1. In₂GaAs₃(100) (Cmc2₁), 12.3-Å-thick slab: DFT-r2SCAN ionisation energy 5.2 eV